Simulation summary

With r²SCAN+U+rVV10, we obtain for Na₂PbMnBr₆ (space group No. 146) an occupied Br 4p band centre relative to the VBM of -1.73 eV. With r²SCAN+rVV10, we obtain for K2Sb2TeSe3 (space group P1) an occupied Te 5s band centre relative to the VBM of -10.21 eV, a Te 5p electron count per atom (filled states) of 4.6, an occupied Te 5p band centre relative to the VBM of -1.53 eV, a Se 4p electron count per atom (filled states) of 4.7 and an occupied Se 4p band centre relative to the VBM of -1.90 eV.